Simulation summary

Within r2SCAN meta-GGA, LaLuGa2O6 in R32 (remark: doubtful) is found to have a hole effective mass (harmonic mean over directions) of 1.744 m0.
Within r2SCAN meta-GGA, Sn2GeSiO8 in Imm2 is found to have a hole effective mass (harmonic mean over directions) of 1.399 m0.
Within GGA-PBEsol, BeLiAs in P63mc is found to have a hole effective mass (harmonic mean over directions) of 0.228 m0, a shear modulus (VRH average) of 63.47 GPa, a polycrystalline Young's modulus (Hill) of 147.9 GPa, a C11 of 165.6 GPa and a C12 of 44.75 GPa.
Within GGA-PBEsol, Zn2GaNO2 in Cmc21 is found to have a hole effective mass (harmonic mean over directions) of 0.562 m0, a shear modulus (VRH average) of 57.37 GPa, a polycrystalline Young's modulus (Hill) of 153.1 GPa, a Poisson's ratio νH in the Hill approximation of 0.335 and a vL (polycrystal) of 6.285 km s⁻¹.
Within r2SCAN+D3(BJ), a sheet of InS in R-3m (thickness 1 layer) is found to have a hole effective mass (harmonic mean over directions) of 4.154 m0.
Within GGA-PBEsol, YbLaS3 in Cmcm is found to have a hole effective mass (harmonic mean over directions) of 0.535 m0, a shear modulus (VRH average) of 38.52 GPa, a polycrystalline Young's modulus (Hill) of 99.92 GPa, a Poisson's ratio νH in the Hill approximation of 0.297, a vL (polycrystal) of 4.743 km s⁻¹ and a vt (polycrystal) of 2.549 km s⁻¹.
Within GGA-PBEsol, ordered Cu2SiSe0.5S2.5 in Cm is found to have a hole effective mass (harmonic mean over directions) of 0.691 m0 and an energy of mixing ΔE_mix (reference states: Cu2SiS3 and Cu2SiSe3, both in space group Cmc21) of 1.344 meV atom⁻¹.
Within HSEsol, ordered Na0.5Li0.5In0.5Ga0.5S2 in I-4 is found to have a hole effective mass (harmonic mean over directions) of 0.897 m0.